With r²SCAN+rVV10, we obtain for the reaction Ru(dmbd)(CO)3 → Ru(dmbd)(CO)2* + CO* (Ru(dmbd)(CO)3 = tricarbonyl(2,3-dimethylbutadiene)ruthenium) at a full inhibitor layer of butanal (bound by butanal → C4H7O* + ½ H2; 3.8 per nm²), less one molecule per cell, on clean (0001) surface of ruthenium (1.57 nm² cell) (remark: an unconfirmed saddle; the inhibitors move aside, over an unknown barrier) a Bader charge of the reacting C atom at the transition state of 0.47 e.